Computed values

## LaPtNiAl (R3m, no. 160)
DFT (PBEsol) results
remark: without LO-TO splitting
highest-frequency Γ mode without LO–TO splitting: 337 cm⁻¹

## SnCoGe (F-43m, no. 216)
r²SCAN+rVV10 results
remark: doubtful
mean magnitude of the group velocity on the Fermi surface: 6.039 10⁵ m/s

## TlScF6 (R-3, no. 148)
DFT (r2SCAN) results
remark: without LO-TO splitting
highest-frequency Γ mode without LO–TO splitting: 581 cm⁻¹

## BaIr2Sb2 (I4/mmm, no. 139)
DFT (PBEsol) results
bulk modulus B: 76 GPa

## Hf2GeS4Se2 (Cm)
r²SCAN+D3(BJ) results
average volume per atom: 23.3 Å3/atom

## AgInSn (I4mm)
DFT (r2SCAN) results
average volume per atom: 22.9 Å3/atom

## Zr2TaC2N (I4/mmm, no. 139)
DFT (PBEsol) results
bulk modulus B: 273 GPa

## MgCu2GeSe4 (I-42m, no. 121)
DFT (r2SCAN) results
conduction-band effective mass: 0.09 m0